Task: estimate the DFT-LDA result for the tetragonal YNi₂B₂C(100) surface [No. 139] (film 5.3 angstroms in thickness).
Answer: DOS within ~0.2 eV of E_F 0.515 states/eV per atom

Q: What does GGA-PBEsol give for the orthorhombic Ba₂Cu₃O₅(100) surface [No. 65] (film 4.0 angstroms in thickness)?
A: The DOS within ~0.2 eV of E_F is 0.580 states/eV per atom.

Q: What does r2SCAN+D3(BJ) give for the orthorhombic YB(100) surface [No. 63] (film 5.3 angstroms in thickness)?
A: The surface energy σ is 1.92 J/m^2.

Task: estimate the GGA-PBEsol result for Co6HfZr2Si6 [I4/mmm].
Answer: DOS within ~0.4 eV of E_F 0.563 states/eV per atom, Voigt–Reuss–Hill shear modulus 117.9 GPa, Hill Young's modulus E_H 296.1 GPa, c11 331.0 GPa, c12 133.1 GPa and c13 134.5 GPa

Task: estimate the PET-OMAD-S (machine-learned potential) result for the Ta_Sc defect (14-fold site) in rhombohedral Sc₄Pt₂NiZn [No. 166] (site fraction 1/16).
Answer: substitutional energy 1.39 eV

Q: What does r2SCAN meta-GGA give for hexagonal SrCuBi [No. 187]?
A: The DOS within ~0.2 eV of E_F is 0.220 states/eV per atom and the ⟨v_F⟩ is 3.719 10⁵ m/s.

Q: What does r2SCAN meta-GGA give for the Se_As defect (site 3 of 3) in trigonal Al₆P₂As₃Sb [No. 156] (site fraction 1/12)?
A: The unit cell dimension a is 4.028 angstrom, the lattice parameter c is 19.76 angstrom, the mean distance between the dopant and its 4 nearest neighbours is 2.555 angstrom and the relative change in mean atomic volume is 0.230 %.

Q: What does GGA-PBEsol give for the rhombohedral MgSc₄PdCu₂(112̄0) surface [No. 166] (film 11.7 angstroms in thickness)?
A: The DOS within ~0.2 eV of E_F is 0.922 states/eV per atom.

Q: What does r2SCAN+D4 give for the tetragonal BaMgO₂(100) surface [No. 129] (film 5.9 angstroms in thickness)?
A: The E_vac − E_VBM is 4.07 eV.

Task: estimate the GGA-PBEsol result for the α-GaF₃(101̄0) surface (film 4.3 angstroms in thickness) (remark: doubtful: the cells may differ in a second way, such as a distortion that only some of them made, so their differences needn't come from the stated change).
Answer: E_vac − E_VBM 10.01 eV

Task: estimate the r2SCAN meta-GGA result for the In_Zn defect (site 1 of 2) in willemite-type Zn₂GeO₄ (site fraction 1/12) (remark: doubtful).
Answer: substitutional energy 1.39 eV

Q: What does GGA-PBEsol give for monoclinic CuAg₃Sb₄S₈ [No. 6] (remark: doubtful)?
A: The effective mass of electrons is 0.55 m_e.